formula; symmetry; system; functional; remark; result
pristine Pt(111); -; O atom (bonded to Ru) of intact adsorbed RuO4, at a coverage of 0.94/nm²; r²SCAN ΔSCF on r²SCAN+rVV10 geometries; "its lab check passed, but had no case like this; a charge-transfer final state, so the main line may lie higher"; O 1s binding energy (referenced to the Fermi level, calibrated to one measured line) 529.03 eV
vacant O site near the junction of GeO₂ with the (001) surface of Ge; -; 0.6 Å into the amorphous GeO2 from interface 1, total charge 0, reaction: among the atoms of Ge-Ge + NH3, a step that breaks N-H and forms Ge-H; RPBE; "one path at one site in one model; a more direct path may be much lower; an end point may not be fully relaxed; the path dips below its start; not checked against measurements"; activation barrier in the forward direction 0.42 eV
As-vacancy defect close to the HfO₂-on-InAs(001) interface (InAs termination: In); -; 1.9 Å into the InAs from interface 1, the upper cation-terminated (001) face of InAs against HfO2, at a site bonded to 4 In, Fermi level at the VBM of InAs, against grey As; HISS; "one site in one model; includes a wider rearrangement of the stack; not converged with the cell's size; not checked against measurements"; "formation energy (q = -1) 3.91 eV; formation energy (q = -3) 6.43 eV"
hydroxylated (101) face of α-cristobalite SiO₂ with 4.9 OH nm⁻² present as single silanols; -; "band of the bend of OH bonded to Si (mixed with the Si-O stretch of OH bonded to Si; motion of the slab's own bonds; 3 modes per cell) at the reacting site before the step O-H* + Hf(OiPr)4 → O-Hf(OiPr)3* + iPrOH, lateral cell size 1.6 nm²"; r²SCAN+rVV10; such values missed their lab check in r2SCAN+rVV10; "ν̃_harm of the band's lowest-wavenumber component 978 1/cm; harmonic vibrational frequency of the band's highest mode 983 1/cm"
VP2; C2/m; axes b < c < a; r²SCAN + Boltzmann transport with electron-phonon scattering; this method missed its lab check on Hall coefficients for a constant mean free path; "ordinary ⟨R_H⟩ (295 K, B → 0, orientation average) -81.3 ×10⁻¹⁰ m³/C; phonon-limited Hall mobility at 295 K from direction-averaged transport coefficients 130 cm² V⁻¹ s⁻¹"
zinc-blende GaAs; F-43m; interstitial N, net spin 1 μB at charge 0 and 0 μB at charge -1; DFT-r2SCAN; such values missed their lab check; "Franck–Condon energy E_FC in final charge state 0, from the ground-state geometry of initial charge state -1 0.35 eV; electron–phonon coupling strength (Huang–Rhys factor) in charge state 0, from the geometry of charge state -1 36; effective harmonic phonon energy of the q = 0 potential energy curve in the 0/-1 configuration coordinate diagram 10 meV; Franck–Condon energy E_FC in final charge state -1, from the ground-state geometry of initial charge state 0 0.42 eV; electron–phonon coupling strength (Huang–Rhys factor) in charge state -1, from the geometry of charge state 0 25; effective harmonic phonon energy of the q = -1 potential energy curve in the 0/-1 configuration coordinate diagram 17 meV"
Fe cluster with 5 atoms on Rh(111); -; non-reacted adsorption configuration; r²SCAN+rVV10; "this method missed its lab check; the program warned about an electronic state; the slab's magnetism may be an artefact; its magnetic state differs between methods"; E(heaped or upright) − E(flat-lying) 1.05 eV
monoclinic Ga₂O₃; -; Fe-H pair (Fe_Ga–Hᵢ), global-minimum configuration found for each charge state; DD-r²SCAN; "the supercell may bias an open shell's anisotropy; not checked against measurements"; "P_min (q = +1, E_F at VBM), lowest principal value of the elastic dipole tensor P_ij (P > 0 for expansion) 4.7 eV; intermediate principal value of the elastic dipole tensor (positive = expansive) for charge state +1, Fermi level at the VBM 5.1 eV; P_1 in the +1 charge state for E_F = E_v (elastic dipole principal values ordered P_1 ≥ P_2 ≥ P_3, positive for dilatation of the crystal) 6.8 eV"
TaC; Fm-3m; Os migration by the vacancy mechanism, on C's site, paired with a vacancy of C; DFT-r2SCAN; "not checked against measurements; activation energies built on it missed their lab check"; "migration energy for three-dimensional diffusion 2.69 eV; highest saddle-point energy for solute jumps, relative to the most stable solute–vacancy pair 1.31 eV"
amorphous In-Zn oxide (In:Zn = 2:1); -; "In atom (bonded to 5 O and 1 H; to 5 O without the defect; 2.15 Å from the defect) at two interstitial H from a split H2 (charge 0; as one H on metal and a hydroxyl; the metals nearest to either H are Zn at 1.7 Å, In at 2.1 Å, In at 2.6 Å, In at 2.8 Å and In at 2.9 Å)"; DFT-r2SCAN; "not checked against measurements; a learned potential made the glass; with the core hole its sign may differ"; "initial-state ΔBE(In 1s) vs. the In mean in the defect-free film 0.13 eV; initial-state contribution to the In 1s binding energy shift, referenced to the same atom with no defect present -0.14 eV"
Mg-doped wurtzite BeO with Mg on 8.33% of cation sites; -; stress-free, one Be₄₄Mg₄O₄₈ SQS, homogeneous ferroelectric reversal along the path through the layered-hexagonal nonpolar reference; r²SCAN+rVV10; -; "transition-state cell volume normalised by the number of cation sites 16.17 Å^3; transition-state c/a ratio 1.805; theoretical band-gap energy (at the transition state) 6.4 eV"
SiHCl₃ adsorbed on the Si-terminated Mo₃Si(110) surface pre-covered by 5.9 I nm⁻²; -; simulation cell of 1.35 nm² in the surface plane; optB88-vdW//rev-vdW-DF2; "the same calculation in rev-vdW-DF2 missed its lab check on clean surfaces; it binds differently on the clean surface"; change in adsorption energy relative to the clean surface (positive = weaker binding) 0.15 eV